{"compound": "amorphous InGaZnO4 with a low mass density of 5.53 g cm⁻³", "system": "O atom (neighbours Ga at 1.85 Å (which has 4 O), Ga at 1.90 Å (4 O), In at 2.16 Å (6 O)), defect-free, melt-quenched sample 2, broadened by 1 eV, energy scale aligned to the experimental peak of ZnO", "method": "r2SCAN with a full core hole", "remark": "such values missed their lab check; a learned potential made the glass", "leading-edge position of the O K-edge XAS at σ_abs = 0.25 Mb [eV]": 532.62, "center of gravity of the O K-edge absorption from 528 to 548 eV [eV]": 538.51, "X-ray absorption peak energy E_p (O K edge, 1st of 3 peaks) [eV]": 534.8, "position of the 2nd of 3 oxygen K-edge absorption peaks [eV]": 536.6, "photon energy at the 3rd of 3 O K-edge absorption maxima [eV]": 544.9}